DFT results

- Se–Pb pair (neutral atoms, isolated), zero of energy at infinitely separated atoms, lowest electronic state obtained: scalar-relativistic ωB97M-V (remark: not checked against measurements; lacks spin-orbit coupling, which matters here) interaction energy (1.1 Å apart) 152.1 eV, interaction energy (1.2 Å apart) 97.57 eV, interaction energy (1.3 Å apart) 62.98 eV, interaction energy (1.4 Å apart) 40.41 eV, interaction energy (1.5 Å apart) 25.33 eV, interaction energy (1.6 Å apart) 15.13 eV
- lone Co ad-atom on Rh(111): RPBE (remark: the same calculation in r2SCAN+rVV10 missed its lab check on metal adatoms) adsorption energy from the free atom (negative if bound) -3.190 eV
- oxygen vacancy in amorphous In–Ga–O (In:Ga = 1:5), model 1 (180 atoms/cell): HISS + transition-state theory with r2SCAN prefactors (remark: a learned potential made the glass; not checked against measurements) activation energy of the defect's diffusivity (charge +2, 100 to 400 °C) 1.76 eV, log10 of the diffusivity's Arrhenius prefactor in cm²/s (charge +2, 100 to 400 °C) -1.3
- the gas-phase dissociative electron attachment e⁻ + SiMeCl2 → SiCl2⁻ + CH3: CCSD(T)//ωB97X-D3(BJ) (remark: not checked against measurements) thermochemical threshold energy at 0 K 0.83 eV
- orthorhombic (Pca2_1) Hf0.5Zr0.5O2(001) ferroelectric capacitor with Cu(111) electrodes at zero bias, 8-cation-layer ordered-alloy film, fcc Cu coherently strained to it, single domain, atomically abrupt interfaces, cubic fluorite as the polarization reference, P pointing from layer 1 to the last layer: r2SCAN+rVV10 (remark: not checked against measurements) mean cation Bader charge in cation plane 1 2.59 e, mean cation Bader charge in cation plane 2 2.67 e, mean cation Bader charge in cation plane 3 2.67 e, mean cation Bader charge in cation plane 4 2.67 e, mean cation Bader charge in cation plane 5 2.68 e, mean cation Bader charge in cation plane 6 2.68 e
- Ir(O)H⁻ + O dissociation channel of electron attachment to an isolated IrO2H molecule: ωB97M-V//ωB97X-D3(BJ) (remark: not checked against measurements; unsure, as CCSD(T) disagrees) thermochemical threshold energy at 0 K 3.59 eV
- reaction Ru(Me-amd)2* → Ru(CH3NC(CH3)NCH2)(Me-amd)* + H* on Ru(0001), Me-amd: N,N'-dimethylacetamidinate: rev-vdW-DF2 (remark: this method puts whole depositions too far uphill) reaction energy (each species adsorbed separately) -0.43 eV
- the Y vacancy on Y-terminated CrB-type YSi(010), ideal cut, lowest-energy termination: r2SCAN (remark: not checked against measurements; uses lower magnetic states in which it wasn't relaxed; this ideal face wouldn't be stable in equilibrium) Vineyard attempt frequency (across [001]) 20 THz, magnitude of the saddle's imaginary frequency (across [001]) 2.1 THz
- bare (-111) surface of the monoclinic polymorph of ZrO2, ordered monolayer of the carboxylic acid C13H26O2 (R-COOH → RCOO* + H*, R = dodecyl, H* on a surface anion), 2.25 molecules/nm², 1 per cell: optB88-vdW on rev-vdW-DF2 geometries (remark: this kind of calculation missed its lab check; such changes were mostly too negative) change in work function on coating (the step in the vacuum level, with no band bending) -0.71 eV
- Sc-substituted wurtzite GaN (50% cation-site substitution), (0001) film, +1% biaxial strain, one Ga24Sc24N48 SQS: r2SCAN+rVV10 volume per cation site 25.30 Å³, c/a ratio 1.465, mean internal parameter u 0.4086, mean in-plane stress (positive if tensile) 1.7 GPa
- TiAl3 (I4/mmm), Ta migration by the vacancy mechanism, on Al's site, paired with a vacancy of Al: RPBE on r2SCAN geometries (remark: not checked against measurements; a lower, disordered structure isn't counted; the host rearranges differently round the pair and the lone vacancy) solute-vacancy binding energy (positive if they attract) 0.30 eV
- excess Y atom in non-crystalline InGaZnO4, charge state q = +3, lowest-energy site per supercell, averaged over supercells: r2SCAN (remark: this method missed its lab check; a learned potential made the glass) distance from Y to its nearest atom 2.15 Å
- diamond cubic silicon, Ru(i) defect, lowest formation energy configuration for each q: r2SCAN (remark: the spin is unsure) relaxation volume (charge +1, Fermi level at the valence band top) 2.2 Å³, relaxation volume (charge +1, Fermi level at the conduction band bottom) -0.6 Å³, slope of the formation energy with tensile biaxial strain in the (001) plane (charge +1, Fermi level at the valence band top, minimum over orientations) -35 meV/%, slope of the formation energy with tensile biaxial strain in the (001) plane (charge +1, Fermi level at the valence band top, maximum over orientations) 20 meV/%, slope of the formation energy with tensile strain under uniaxial stress along [110] (charge +1, Fermi level at the valence band top, minimum over orientations) -17 meV/%, slope of the formation energy with tensile strain under uniaxial stress along [110] (charge +1, Fermi level at the valence band top, maximum over orientations) 9 meV/%
- Nb (Im-3m), free-standing 1.34 nm diameter [110] nanowire, 36 atoms per repeat, 300 K, current along the wire: RPBE on rescaled r2SCAN geometries (remark: not checked against measurements; functionals differ widely on its moments; the k-mesh may miscount a channel) ballistic conductance (Fermi level shifted by -0.2 eV) 10.6 G₀, ballistic conductance (Fermi level shifted by -0.1 eV) 11.2 G₀, ballistic conductance (Fermi level shifted by +0.1 eV) 9.91 G₀, ballistic conductance (Fermi level shifted by +0.2 eV) 10.7 G₀
- polar o-HfO2 co-doped on the cation sublattice with Al (3.12%) and Ta (3.12%), 0 GPa, Hf30AlTaO64 quasirandom supercell, single configuration: HSE06 mean static permittivity (at fixed strain) 21.5, static permittivity along the long axis a (at fixed strain) 18.6, static permittivity along b (at fixed strain) 23.4, static permittivity along the polar axis c (at fixed strain) 22.6
- a-Si3N4 with an areal density of 4.3 per nm² for NH2 and 4.3 per nm² for NH, reaction N-H* + WF6 → N-WF5* + HF at a full inhibitor layer of acetylacetone (enol) (bound by Hacac + NH2* → C5H7O2* + NH3; 3.4 per nm²), surface cell area 1.16 nm²: rev-vdW-DF2//r2SCAN+rVV10 (remark: not checked against measurements; a structure isn't fully relaxed; from a constrained structure, not a true saddle; its edge-sharing tetrahedra may be unusually reactive; one patch of a glass that a learned potential made; the slab has a lower form) transition-state energy (relative to the separated reactants) 3.53 eV, shift of the transition-state energy by the inhibitor (inhibited less uninhibited surface, each at its best site) 3.85 eV
- the reaction B2* → 2 B* on Si-terminated MnP-type RhSi(011) (axes b < a < c): harmonic transition-state theory on optB88-vdW//rev-vdW-DF2 (remark: the same calculation in rev-vdW-DF2 missed its lab check on barriers; the saddle has no imaginary mode on a rigid slab) log10 of the forward rate constant in s⁻¹ (200 °C) -0.7, log10 of the forward rate constant in s⁻¹ (300 °C) 1.7, log10 of the forward rate constant in s⁻¹ (400 °C) 3.4, log10 of the backward rate constant in s⁻¹ (300 °C, per site at unit coverages) 9.2
- gaseous InMe3(PH3): PBE0-D3(BJ) In-C distance (centre to ligand) 2.175 Å, In-P distance (centre to ligand) 2.880 Å, intrinsic atomic orbital charge on the central In 0.84 e, Bader charge on the central In 1.22 e
- single Mo atom on freestanding pristine monolayer 1H-MoS2: r2SCAN+rVV10 (remark: not checked against measurements; the saddle is unconfirmed; assumes that the spin changes freely; a lower state that displaces an atom of the sheet isn't counted) barrier to pass through the sheet from its deepest site 2.57 eV
- La,F-codoped polar orthorhombic ZrO2 (Pca2₁) with La on 12.5% of cation sites and F on 6.25% of anion sites, zero stress, single Zr28La4O60F4 SQS, homogeneous polarization switching via Pbcm, O ions crossing the cation planes: PBEsol (remark: the same calculation in r2SCAN+rVV10 missed its lab check; real films switch at far lower fields) intrinsic coercive field from the path's steepest slope (forward) 14.5 MV/cm, intrinsic coercive field from the path's steepest slope (backward) 13.0 MV/cm
- O-covered Mo(110) (0.50 ML, threefold sites, 2×1), O atom (in CHO2; bonded to C, and to 2 Mo of the surface) of reacted HCOOH (split into CHO2 (on Mo) and H (on O)), at a coverage of 0.89/nm²: r2SCAN ΔSCF on r2SCAN+rVV10 geometries (remark: not checked against measurements; other products may be lower) core-level O 1s binding-energy shift (relative to O bonded to C in gaseous HCOOH, after adding the adsorbate-free surface's work function) -1.64 eV, initial-state part of the O 1s shift (relative to O bonded to C in gaseous HCOOH, after adding the adsorbate-free surface's work function) 1.99 eV, final-state (screening) part of the O 1s shift (relative to O bonded to C in gaseous HCOOH, after adding the adsorbate-free surface's work function) -3.63 eV
- non-crystalline In–Ga–Zn oxide with [In]:[Ga]:[Zn] = 1:1:2, O atom (bonded to 1 In, 1 Ga and 1 Zn at 1.80 to 2.08 Å), pristine, quenched model 2: r2SCAN with semicore states (remark: such values missed their lab check; a learned potential made the glass) quadrupole coupling C_Q of ¹⁷O 5.21 MHz
- the aqueous cleavage of the B-O bond of B(OH)2-OPO(OH)2 (a cluster model of borophosphosilicate glass) by HF with H3O⁺, 3 further explicit waters, etchant at 1 mol/L, its parts already together, an alternative to the lowest path found, associative path: r2SCAN-D4/SMD//B3LYP-D4 (remark: this method missed its lab check) Gibbs energy barrier at 25 °C (largest rise from the reactants or any minimum reached first) 29.1 kJ/mol
- amorphous InGaZnO4 (cooled at 3 K/ps), Ga atom (bonded to 5 O; 2.29 Å from the defect) at an O vacancy holding one H (charge +1; as H on metal; the missing O was bonded to 2 Ga and 2 Zn; nearest metals Zn at 1.6 Å, Zn at 2.2 Å, Ga at 2.3 Å, Ga at 2.6 Å and Ga at 3.5 Å): r2SCAN (remark: such values missed their lab check; a learned potential made the glass) quadrupole coupling C_Q of ⁷¹Ga -14.7 MHz, field-gradient asymmetry η 0.58